| Formula | System | Method | Remark | C_Q(¹¹⁵In) [MHz] |
|---|---|---|---|---|
| amorphous InGaZnO4 (cooled at 270 K/ps) | In atom (bonded to 6 O; 2.65 Å from the defect) at interstitial H (charge +1; as a hydroxyl; nearest metals Zn at 2.6 Å, In at 2.6 Å, In at 2.7 Å, Ga at 3.4 Å and Ga at 3.4 Å) | LAK on r²SCAN geometries | such values missed their lab check, which had only other elements; a learned potential made the glass; the sign means little, as η is near 1 | -145 |